DFT results

W-site-doped 2H-WS₂ (P63/mmc) with an atomic ratio V/(W + V) of 4.17% (7.7×10²⁰ cm⁻³), bulk layered structure, superlattice of neutral dopant atoms, dopant-free r2SCAN+rVV10 cell parameters | r²SCAN on r²SCAN+rVV10 geometries (remark: the same calculation in HSE06 missed its lab check) | relative change in the optical effective mass due to spin-orbit coupling for the undoped host at the same hole density in the rigid-band approximation 0.0 %
β-Ga2O3 (C2/m) with Ge on 1.67% of the Ga sites (6.3×10²⁰ cm⁻³), periodic array of neutral dopants, site beside 4 O, at the undoped r2SCAN lattice, site symmetry m | r²SCAN (remark: the same calculation in HSE06 missed its lab check; another form is close in energy, and other methods may prefer it) | relative shift in the optical (conductivity) effective mass caused by the spin–orbit interaction (undoped host, rigid-band model, matched electron concentration) 0.0 %